According to WC, Sc2TiZnN (scandium titanium zinc nitride) (P2/m) has a density of electronic states g(E) within roughly 0.4 eV on either side of the Fermi level of 0.601 states/eV per atom.
At the HSE06 level, a neutral vacancy on the gallium sublattice (VGa) (4-fold site) in La-Rh-Zn-Ga compound La2Rh4ZnGa3 (P-4m2) (cell size N_atoms = 30) (remark: doubtful: the cell's symmetry or starting geometry may have kept it from a lower structure) shows a density of electronic states g(E) within roughly 0.4 eV on either side of the Fermi level of 0.364 states/eV per atom.